| compound | symmetry | case | theory | remark | result |
|---|---|---|---|---|---|
| zinc-blende Si0.5Ge0.5 | - | chromium-on-silicon substitution (Cr_Si), an ordered alloy, charge 0, spin 1, about Td symmetry, nucleus: Si with 4 Ge at 2.39 to 2.40 Å, 3.92 Å from the atom with the most spin, mean of 12 alike | HSE06 | may be spin-contaminated; the isotropic part lacks core polarization | ²⁹Si isotropic hyperfine coupling constant -6.79 MHz; silicon-29 dipolar hyperfine coupling constant (A∥ − A_iso)/2 0.75 MHz |
| amorphous Al2O3 film on a β-Ga2O3(-201) substrate | - | O atom (bonded to 4 Ga at 1.85 to 2.17 Å; 5.0 Å from the defect's centre; 3.4 Å into the β-Ga2O3 from the interface) at an O vacancy (charge 0; 3.1 Å into the β-Ga2O3 from the interface) in a stack | PBEsol ΔSCF on HSE06 geometries | atoms' shifts narrowly missed their lab check; one small model of the interface; the glass has partly ordered | E_B shift of O 1s referenced to the mean line in β-Ga2O3 without the defect 0.07 eV; initial-state part of the O 1s shift (relative to the mean line inside the β-Ga2O3 without the defect) -0.01 eV; final-state (screening) part of the O 1s shift (relative to the mean line inside the β-Ga2O3 without the defect) 0.08 eV |
| rhombohedral yttrium oxyfluoride | R-3m | gold-on-yttrium substitution (Au_Y), Δμ_i = 0 for all elements, relative to the elemental phases | r²SCAN with HSE06 band edges | not checked against measurements | midgap formation energy 10.87 eV; equilibrium charge state for a mid-gap Fermi level -2 e |
| wurtzite-type ZnS with magnesium substituted on 41.7% of the cation sites | - | stress-free, Zn28Mg20S48 SQS supercell, one configuration | HSE06 | this method missed its lab check | calculated band-gap energy (counting any defect levels) 3.78 eV |
| diffusion of the interstitial B along the coincidence interface of Al3Sc(111) with Ti-terminated TiN(111) | - | coincidence-site match of 1:4 surface cells, θ = 0°, TiN strain -3.4%, -3.4% | RPBE | the same calculation in r2SCAN missed its lab check; an idealized interface | migration energy along [10-1] 1.30 eV; migration energy along [-12-1] 1.30 eV; migration barrier along the easiest direction, referenced to bulk -0.26 eV; migration barrier in the easiest direction minus the bulk's, plus the segregation energy -0.67 eV |
| clean W(110) | - | band of the scissor of CH2 bonded to C and Ru (mixed with the C-C stretch of CH2 bonded to C and Ru; 2 modes per cell) at the reacting site after the step Ru(dmbd)(CO)3 → Ru(dmbd)(CO)2* + CO* (dmbd = 2,3-dimethylbutadiene), supercell cross-section 1.1 nm² | rev-vdW-DF2 | not checked against measurements; the product may have lower forms | I_IR per cell (E ⊥ surface) 0.5 km/mol |
| β-Si3N4(0001) with 6.0 NH2 and 6.0 NH per nm² | - | etch step (*N)2(*NH)Si(OCH3) + H2O(g) → (*N)2(*NH)Si(OH) + CH3OH(g) (H2O replacing OCH3), 1.50 nm² cell | r²SCAN+rVV10 | - | length of the new silicon–oxygen bond in the reaction product 1.64 angstrom |
| an N dangling bond (backed by two Si and one Ga) near the interface of Si3N4 on the polar faces of Al0.25Ga0.75N | - | 1.3 Å into the amorphous Si3N4 from interface 1, the metal face, (0001), of Al0.25Ga0.75N against Si3N4 | HSE06 | one site in one model; the carrier is trapped on other atoms nearby; this method missed its lab check | 0/-1 trap level above the Al0.25Ga0.75N valence band edge 1.27 eV; thermodynamic transition level (0/-1), energy below the conduction band edge of Al0.25Ga0.75N 2.45 eV; trap energy E_T − E_V for the 0/-1 transition, with respect to the a-Si3N4 valence band 0.59 eV; separation between the amorphous Si3N4 conduction-band edge and the 0/-1 trap level, E_C − E_t 3.86 eV |
| amorphous AlN | - | reaction Al-N + H2S → Al-SH + H-N of one molecule with one Al-N bond, at one 1.84 Å bond picked for a low transition state, with the attacked Al bonded to 4 N, and the leaving N to 4 Al at angles of 87°, 119° and 125° to the bond | r²SCAN on r²SCAN+rVV10 geometries | not checked against measurements; a learned potential made the glass; other bonds change too; the search is unsure in glasses with a metal | ΔE(free molecule + empty glass → pre-reaction complex) 1.70 eV |
| nickel monosilicide | Pnma | pair of off-center substitutional O atoms on Ni sites, MnP structure, 96-atom host supercell | r2SCAN | not checked against measurements; may include binding to the vacancy beside O; the two sharing one site, which wasn't tried, may be lower | binding energy of the lowest-energy configuration found (positive = attractive) 1.659 eV |
| monoclinic (P21/c) Hf0.5Zr0.5O2 with uncompensated vacancies on 1.56% of the O sites | - | clamped to the polar phase's (111) plane at -2% biaxial strain, in its own lowest orientation, one quasi-random Hf16Zr16O63 cell | PBEsol | not checked against measurements; the monoclinic phase is strongly distorted | film energy relative to the polar orthorhombic phase (Pca2_1) film 6.6 meV per formula unit |
| wurtzite zinc oxide | P63mc | defect pair of a copper-on-zinc substitution and an oxygen monovacancy (Cu_Zn–V_O), spin state with total moment 1 μB for defect charge +2 and 0 μB for defect charge +1 | HSE06 + one-dimensional multiphonon theory | such values missed their lab check badly, and real capture can be far faster | direct NMP electron capture cross section, 300 K, charge state +2 1.7e-13 cm²; direct NMP electron capture cross section, 150 K, charge state +2 3.5e-13 cm²; direct NMP electron capture cross section, 450 K, charge state +2 1e-13 cm²; nonradiative electron capture coefficient at 300 K, direct multiphonon emission, for a center initially in charge state +2 4e-06 cm³/s; local Arrhenius activation energy of the electron-capture cross-section σ_n at about 300 K, trap charge +2 before capture -0.03 eV |
| Na at an W site in a-Ni55W45 | - | site average | r2SCAN | not checked against measurements; a learned potential made the glass; only 1 site gave a value; sites were chosen for an easy hop of the host's atom | impurity–vacancy binding energy with a neighboring V_W (positive values mean attraction) 0.64 eV |
| metathesis reaction WH3Cl2 + AlH3 → WH4Cl + AlH2Cl in the gas phase | - | - | ωB97M-V//ωB97X-D3(BJ) | - | Eckart tunneling correction factor for the highest transition state at 100 °C 1; Eckart tunneling correction factor for the highest transition state at 200 °C 1; Eckart tunneling correction factor for the highest transition state at 300 °C 1; Eckart tunneling correction factor for the highest transition state at 400 °C 1 |
| B1 magnesium oxide | - | mercury-on-magnesium substitution (Hg_Mg), charge +1, spin 1/2, about D4h symmetry, nucleus: O with 5 Mg at 2.09 to 2.17 Å and 1 Hg at 2.17 Å, 2.17 Å from the atom with the most spin, mean of 4 alike | PBEsol on HSE06 geometries | - | ¹⁷O isotropic hyperfine coupling constant -27.3 MHz; uniaxial hyperfine constant b of the oxygen-17 nucleus (A∥ = a + 2b) -26.5 MHz; electric quadrupole interaction constant eQV_zz/h of O-17 -5.31 MHz; net unpaired spin inside the atomic Voronoi polyhedron 0.163 electrons |
| TaN(001)/a-Al2O3/TaN(001) stack with 4.8 extra O atoms per nm² | - | O atom (bonded to 3 Al at 1.75 to 1.84 Å; 2.8 Å from the defect's centre; 3.6 Å into the amorphous Al2O3 from the electrode's outer plane) at interstitial O (2.0 Å into the amorphous Al2O3 from the electrode's outer plane) in a stack | PBEsol ΔSCF on r²SCAN geometries | atoms' shifts narrowly missed their lab check; one small model of the interface; the stack has a lower, rebuilt form; includes a wider rearrangement of the stack; atoms move off their sites; the shift's zero is unsure by a few tenths of an eV | ΔBE(O 1s) vs. the defect-free a-Al2O3 average at 3–5.5 Å from the metal -0.87 eV; frozen-orbital (initial-state) contribution to the O 1s BE shift relative to the mean line of defect-free amorphous Al2O3 at 3–5.5 Å from the metal -0.88 eV; final-state contribution to the O 1s core-level shift relative to the average line 3 to 5.5 Å from the metal in defect-free amorphous Al2O3 0.01 eV |
| cuprite cuprous oxide | - | defect pair of a sodium-on-copper substitution and a zinc-on-copper substitution (Na_Cu–Zn_Cu), q = +1 | r2SCAN | - | mean QTAIM charge q(Cu) of 2 atoms 3.8 Å from the centre of the defect 0.55 e; mean QTAIM charge q(Cu) of 2 atoms 4.1 Å from the centre of the defect 0.54 e; Bader effective charge of an individual O atom at a distance of 4.1 Å from the defect center -1.09 e; Bader effective charge of an individual O atom at a distance of 4.2 Å from the defect center -1.09 e; Bader effective charge of an individual Cu atom at a distance of 4.5 Å from the defect center 0.55 e |
| m-hafnium oxide | - | defect pair of a carbon-on-oxygen substitution and a scandium-on-hafnium substitution (C_O–Sc_Hf), charge +1, spin 1, on the O site with 3 Hf at a mean 2.08 Å, about C1 symmetry, nucleus: O with 4 Hf at 2.11 to 2.26 Å, 2.56 Å from the atom with the most spin | HSE06 | the ground state is unsure | ¹⁷O A-tensor eigenvalue of smallest magnitude -5.39 MHz; intermediate-magnitude principal value of the ¹⁷O hyperfine tensor -5.47 MHz; largest-magnitude principal value of the ¹⁷O hyperfine tensor -12.0 MHz; A_iso^core(¹⁷O) 1.34 MHz |
| antipolar orthorhombic (Pbca) ZrO2 with Zn on 3.12% of the cation sites and compensating vacancies on 1.56% of the O sites | - | clamped to the polar phase's (001) plane at -2% biaxial strain, in its own lowest orientation, one quasi-random Zr31ZnO63 cell | LDA | not checked against measurements | shortest edge length of the pseudo-cubic unit cell 4.913 angstrom; intermediate pseudocubic lattice constant 5.101 angstrom; max(a_pc, b_pc, c_pc) 5.212 angstrom |
| regular Ge-Ge bond with added NH near the interface of GeO2 on Ge(001) | - | at a depth of 1.1 Å in the Ge from interface 1 | HSE06 | one site in one model | M_tot (spin) for charge state -2 0.00 μ_B |
| amorphous SiBCN with 8% H (modelled as Si28B24N54C8H10) | - | reaction B-C + CH3OH → B-OCH3 + H-C of one molecule with one B-C bond, at one 1.53 Å bond picked for a low transition state, with the attacked B bonded to 2 N and 1 C, and the leaving C to 2 B and 2 Si at angles of 86°, 113° and 129° to the bond, with the molecule beside it, before it reacts | r²SCAN+rVV10 | the glass is a bond-switching model | separation between the B under attack and the departing C 1.52 angstrom; B–O distance (attacked atom to the molecule's O) 3.60 angstrom; d(O_molecule–H_transferred) 0.97 angstrom; d(C_leaving–H_transferred) 3.90 angstrom |
| gaseous Ti(GeH3)Cl3 | - | name: trichloro(germyl)titanium | CCSD(T)//ωB97X-D3(BJ) | not checked against measurements | vertical ionization potential 9.67 eV; adiabatic ionisation energy to the rearranged cation 8.30 eV; vertical electron affinity 2.08 eV; adiabatic electron affinity (AEA) 2.63 eV; VDE (anion) 3.04 eV |
| SiF2I* → SiFI* + F* on Si/Ti-terminated Ti5Si3(0001) | - | - | rev-vdW-DF2 | this method missed its lab check; the program warned about an electronic state; the barrier may be too low, as DFT didn't follow the whole path | activation energy from the adsorbed reactant 0.50 eV |
| V-doped anatase TiO2 (4 V on Ti sites and 1 Ti vacancy per 16 formula units) | - | lowest-energy config. found, stress = 0, SG C2, ideal anatase axes, a ≤ b, single domain, const. strain, T = 0 K | r²SCAN+rVV10 with PBEsol's Born charges and ε∞ | this method missed its lab check; the cell is polar, so this may be a frozen ferroelectric's response | average total (electronic + ionic) dielectric constant 76.6; static dielectric constant along a 102; static κ along the b axis 102; static permittivity parallel to the c axis 26.0 |
| Ru(0001), with a quarter layer of O in hcp hollows (2×2) | - | N atom (bonded to H, and to 3 Ru of the surface) of intact adsorbed NH, coverage 0.99 per nm² | PBEsol ΔSCF on r²SCAN+rVV10 geometries | - | N 1s core-level binding energy relative to E_F (calibrated against one experimental peak) 397.71 eV |
| Ru_Si in TiSi(210) (top surface layer, Si/Ti-terminated) | - | axis convention b < c < a | BEEF-vdW on rescaled rev-vdW-DF2 geometries | the same calculation in rev-vdW-DF2 missed its lab check on pure metals | formation energy of substitutional Ru on the Si site (referenced to the elemental solids) 1.54 eV; ΔE_seg (this site minus the equivalent site at 5.0 Å depth) -0.02 eV |
| amorphous In-Zn-O with In:Zn = 1:1 | - | O atom (bonded to 2 In and 2 Zn; 2.76 Å from the defect) at interstitial H (charge -1; as a hydroxyl; nearest metals Zn at 2.5 Å, Zn at 2.7 Å, In at 2.8 Å, In at 2.8 Å and In at 3.0 Å) | HSE06 on r²SCAN geometries | such values missed their lab check; a learned potential made the glass; it may ionize in a larger cell; metals trap two of the electrons, and in HSE06 such forms are almost never as stable as charge +1 | ¹⁷O quadrupole coupling C_Q (eQV_zz/h) -2.31 MHz |
| cubic boron nitride | - | magnesium-on-boron substitution (Mg_B), energetically preferred configuration in each charge state | DD-r²SCAN | not checked against measurements | (+1/0) thermodynamic transition level above the valence band edge 0.29 eV; ∂(ε(+1/0) − E_VBM)/∂P 0 meV/GPa; linear pressure coefficient of E_CBM − ε(+1/0) 4 meV/GPa |
| Si2H6 adsorbed on Si-terminated tetragonal WSi2(112) precovered with 9.6 CO per nm² | - | 1.24 nm² cell | rev-vdW-DF2 | the surface itself rearranges; the layer rearranges into a lower form than its reference; an adsorbed state may be short-lived; the layer has a lower arrangement that the search missed; the search may have missed a lower arrangement of the layer; may include a further rebuilding of the surface; the layer is metastable | r_max(Si–H), adsorbate-internal bonds 1.52 angstrom; length of the Si–Si bond in the adsorbed state 2.35 angstrom |
| reaction 1/2 [Cu(iPr-amd)]2(g) + 2 Al(CH3)3(g) → CuAl(s) + Al(iPr-amd)(CH3)2(g) + 4 CH3(g) | - | iPr-amd: N,N'-diisopropylacetamidinate | rev-vdW-DF2 | this method missed its lab check, putting depositions too far uphill | reaction energy (electronic) 4.67 eV; Gibbs free energy of reaction at 200 °C and 1 bar partial pressure of each gas 2.80 eV; Gibbs free energy of reaction at 300 °C and 1 bar partial pressure of each gas 2.47 eV; Gibbs free energy of reaction at 400 °C and 1 bar partial pressure of each gas 2.15 eV |
| ordered AlSb0.125As0.875 | F-43m | titanium-on-aluminum substitution (Ti_Al), site 16e of an ordered alloy, 4 As neighbours, ⟨d⟩ = 2.48 Å | DD-RSH-CAM | this method missed its lab check on levels | PL FWHM (300 K, hole capture, initial charge -1) 0.22 eV |
| Ge-Ge bond cleavage by F⁻ in the germanium cluster model GeH2(GeH3)-GeH3 in water | - | extra explicit H2O: 6, etchant: 1 mol/L, pathway: direct, no adduct | PBE0-D3(BJ)/SMD//B3LYP-D4 | this method missed its lab check; the change with temperature is unreliable; ωB97M-V's barriers for Ge and SiGe are far above those from measured etch rates | log10(k_Eyring/s⁻¹) per bond at 80 °C with 1 mol/L etchant -10.6 |